First-principles data

| crystal | case | functional | remark | result |
|---|---|---|---|---|
| monolayer GeS/Bi(011̄2) | - | r2SCAN+rVV10 with HSE06 band edges | this method failed a lab check: a barrier's change between two contacts, against spectra | n-type barrier height 1.104 eV; p-type barrier height 1.296 eV |
| Rh₃Se₈/ZnO(101̄0) metal-semiconductor junction | - | r2SCAN with HSE06 band edges | this method failed its lab check | n-type barrier height 0.02 eV; p-type barrier height 2.48 eV |
| MgRh on α-Ga2O3(11-20) | - | r2SCAN with HSE06 band edges | this method failed its lab check | n-type barrier height 2.05 eV; p-type barrier height 2.57 eV |
| Pt(001)/GaAs(001) interface with Se on the As site | 1.56×10¹⁴ atoms/cm² | r2SCAN meta-GGA | a lone dopant may differ; an idealized interface; this method failed its lab check on Si and Ge | ΦBn 0.59 eV; p-type SBH 0.37 eV |